Compound	Space group	Functional	Remark	Result
cubic MnRuCoSn	#216	PBEsol	-	elastic constant C12 170.4 GPa; elastic constant C44 110.2 GPa; largest spin moment on one atom 3.141 μB; Poisson's ratio (Hill average) 0.326; longitudinal speed of sound in a polycrystal 5.571 km/s; transverse speed of sound in a polycrystal 2.832 km/s
cubic Mn₂FeAs	#216	PBEsol	-	elastic constant C12 201.4 GPa; elastic constant C44 126.4 GPa; largest spin moment on one atom 2.615 μB; Poisson's ratio (Hill average) 0.333; longitudinal speed of sound in a polycrystal 6.289 km/s; transverse speed of sound in a polycrystal 3.144 km/s
cubic TiTaFeCo	#216	PBEsol	-	elastic constant C12 163.7 GPa; elastic constant C44 70.43 GPa; largest spin moment on one atom 1.035 μB; Poisson's ratio (Hill average) 0.348; longitudinal speed of sound in a polycrystal 5.390 km/s; transverse speed of sound in a polycrystal 2.604 km/s
tetragonal MnCoTe₂	#115	rVV10	doubtful	elastic constant C12 -9.62 GPa; elastic constant C13 12.70 GPa; elastic constant C33 41.49 GPa; elastic constant C44 11.93 GPa; largest spin moment on one atom 3.074 μB; Poisson's ratio (Hill average) 0.122
Ti2FeIr	P4/mmm	r2SCAN	-	elastic constant C12 110.4 GPa; elastic constant C13 125.7 GPa; elastic constant C33 314.9 GPa; elastic constant C44 89.60 GPa; largest spin moment on one atom 1.767 μB; Poisson's ratio (Hill average) 0.285
trigonal MnFe₂Ni	#156	PBEsol	-	elastic constant C12 196.7 GPa; elastic constant C13 122.9 GPa; elastic constant C33 486.4 GPa; elastic constant C44 127.0 GPa; largest spin moment on one atom 1.126 μB; Poisson's ratio (Hill average) 0.267
tetragonal WMnNi₂	#139	PBEsol	-	elastic constant C12 230.2 GPa; elastic constant C13 203.7 GPa; elastic constant C33 386.9 GPa; elastic constant C44 166.5 GPa; largest spin moment on one atom 1.849 μB; Poisson's ratio (Hill average) 0.308
tetragonal CoPd₂	#139	PBEsol	-	elastic constant C12 95.75 GPa; elastic constant C13 171.5 GPa; elastic constant C33 281.8 GPa; elastic constant C44 118.5 GPa; largest spin moment on one atom 2.045 μB; Poisson's ratio (Hill average) 0.309
CoCu3	P-6m2	PBEsol	-	elastic constant C12 161.6 GPa; elastic constant C13 104.0 GPa; elastic constant C33 312.0 GPa; elastic constant C44 52.36 GPa; largest spin moment on one atom 1.579 μB; Poisson's ratio (Hill average) 0.338
Co2NiCu	I-4m2	PBEsol	-	elastic constant C12 176.8 GPa; elastic constant C13 186.2 GPa; elastic constant C33 293.5 GPa; elastic constant C44 140.7 GPa; largest spin moment on one atom 1.704 μB; Poisson's ratio (Hill average) 0.312
tetragonal Fe₂PtNi	#119	PBEsol	-	elastic constant C12 189.7 GPa; elastic constant C13 174.8 GPa; elastic constant C33 286.9 GPa; elastic constant C44 118.8 GPa; largest spin moment on one atom 2.776 μB; Poisson's ratio (Hill average) 0.318
cubic Mn₂IrAl	#216	PBEsol	doubtful	elastic constant C12 160.1 GPa; elastic constant C44 157.9 GPa; largest spin moment on one atom 2.853 μB; Poisson's ratio (Hill average) 0.266; longitudinal speed of sound in a polycrystal 5.768 km/s; transverse speed of sound in a polycrystal 3.258 km/s